DFT results

1T-Se2Ti (space group P-3m1, no. 164), substitutional Lu impurity at the Ti site (LuTi), 25% Lu doping by GGA-PBEsol -> N(E) within ~0.4 eV of EF 0.295 states/eV per atom
Co7Pt (space group Fm-3m, no. 225) by WC (remark: doubtful: it includes the strain energy of another functional's geometry) -> mixing enthalpy (reference states: Co and Pt, both in space group Fm-3m) -4.904 meV per atom
Al4Ru5Ta (space group P4/mmm, no. 123), neutral Ru on the Ta site (RuTa), vs. pure elements, 40 atoms/cell by r²SCAN -> E_f 2.4 eV
Al3La3RhSn2 (space group P-62m, no. 189), (10-10) surface, 19.3 Å slab by GGA-PBEsol -> calculated energy gap 0.0 eV
Cs2O13V5 (space group I4mm, no. 107), neutral O vacancy defect (Va_O) (site 3 of 4), 40-atom supercell by GGA-PBEsol (remark: doubtful: the moment doesn't fit the electron count, so bands are partly filled on this k-mesh) -> total spin moment per cell 3.398 μ_B, maximum atom-resolved spin moment 1.106 μ_B
CuInSiO4 (space group Imma) by r2SCAN+D3(BJ) -> calculated widest gap in the density of states around EF 0.525 eV, calculated energy gap between occupied and unoccupied states 0.525 eV
GeSe2 (space group I-42d, no. 122), substitutional Mn impurity at the Ge site (MnGe), 1-in-16 replacement by HSE -> calculated widest gap in the density of states around EF 1.179 eV, calculated energy gap between occupied and unoccupied states 0.492 eV, total spin moment per cell 3 μ_B, maximum atom-resolved spin moment 3.864 μ_B [measured: undoped GeSe2 (amorphous): optical gap = 2.2 eV (optical absorption)]
I6Mn2Pb (space group C2/m, no. 12), 2D form, 2 layers thick by HSE12s -> electron affinity (EA) 3.0 eV